Ge2 Hf3 (space group #127), substitutional gold impurity at the germanium site (Au(Ge)), 1 in 12
functional: DFT (r2SCAN)
DOS within ~0.4 eV of E_F: 0.637 states/eV per atom

Al4 As1 Ga1 P4 (space group #8)
functional: WC
remark: doubtful: it includes the strain energy of another functional's geometry
heat of formation: -0.53 eV atom⁻¹

HfSi2 (space group C2/c), Be substituting for Si (next to 4 Hf and 4 Si), 1 in 20
functional: DFT (PBEsol)
DOS within ~0.4 eV of E_F: 0.207 states/eV per atom

Sc6 Se8 Zr1 (space group #139), substitutional sulfur impurity at the selenium site (S(Se)) (6-fold site), 1 in 16
functional: DFT (PBEsol)
DOS within ~0.4 eV of E_F: 0.504 states/eV per atom

B1 La2 Pd4 Pt2 (space group #139), neutral nitrogen interstitial (N(i)), 36-atom cell
functional: DFT (PBEsol)
DOS within ~0.4 eV of E_F: 0.294 states/eV per atom

CuC2N3 (space group Cmcm), Se substituting for N (next to 1 C), 1 in 24
functional: rev-vdW-DF2
M_tot per cell: 1 μ_B
maximum atom-resolved spin moment: 0.286 μ_B

Al1 Br1 I2 (space group #8), neutral iodine-on-bromine antisite defect (I(Br)), 36-atom cell
functional: HSE06+D3
computed widest DOS gap near the Fermi level E_F: 3.325 eV
computed occupied-unoccupied gap: 3.325 eV

Bi1 Mg1 Rb1 (space group #129)
functional: r2SCAN+rVV10
computed widest DOS gap near the Fermi level E_F: 0.779 eV
computed occupied-unoccupied gap: 0.779 eV